Crystal	Symmetry	System	Method	Remark	Result
monoclinic ZrO2	-	S incorporated on the O sublattice, 3-fold Zr-coordinated O site, mean distance 2.09 Å, total magnetic moment 0 μB for q = +2 and 1 μB for q = +1	HSE06 + one-dimensional multiphonon theory	it has rearranged away from the named sites; one charge is never the lowest (negative U); the host also self-traps holes; depends on where the coupling is taken; such values missed their lab check badly, and real capture can be far faster	direct MPE hole capture cross section at 300 K (initial charge +1) 7.9e-18 cm²; direct MPE hole capture cross section at 150 K (initial charge +1) 1.2e-18 cm²; direct MPE hole capture cross section at 450 K (initial charge +1) 1.8e-17 cm²; Cp (300 K, direct multiphonon capture, defect charge q = +1 before capture) 5.1e-11 cm³/s; apparent activation energy Eσ for hole capture at charge +1, from the cross-section near 300 K 0.06 eV
monoclinic HfO2	P21/c	Br incorporated on the O sublattice, 3-fold Hf-coordinated O site, mean distance 2.08 Å, total magnetic moment 1 μB for q = +2 and 0 μB for q = +1	DD-r2SCAN + one-dimensional multiphonon theory with HSE06 coupling	it has rearranged away from the named sites; one charge is never the lowest (negative U); the host also self-traps holes; such values missed their lab check badly, and real capture can be far faster	direct MPE hole capture cross section at 300 K (initial charge +1) 4.8e-17 cm²
α-Ge	-	Ag on a lattice site, net spin moment: 0 μB for charge +1, 1 μB for charge 0	HSE06 + one-dimensional multiphonon theory	the spin is unsure; the carrier changes its orbital on the way; from an extrapolated curve; such values missed their lab check badly, and real capture can be far faster	direct MPE hole capture cross section at 300 K (initial charge 0) 5.6e-14 cm²; direct MPE hole capture cross section at 150 K (initial charge 0) 7.8e-14 cm²; direct MPE hole capture cross section at 450 K (initial charge 0) 4.3e-14 cm²; Cp (300 K, direct multiphonon capture, defect charge q = 0 before capture) 1.1e-06 cm³/s; apparent activation energy Eσ for hole capture at charge 0, from the cross-section near 300 K -0.02 eV
beta-Si3N4	P63/m	interstitial Rh, net spin 0 μB at charge -1 and 1 μB at charge -2	DD-r2SCAN + one-dimensional multiphonon theory with HSE06 coupling	one charge is never the lowest (negative U); such values missed their lab check badly, and real capture can be far faster	direct non-radiative multiphonon capture cross-section for electrons at 300 K, defect initially in charge state -1 7e-18 cm²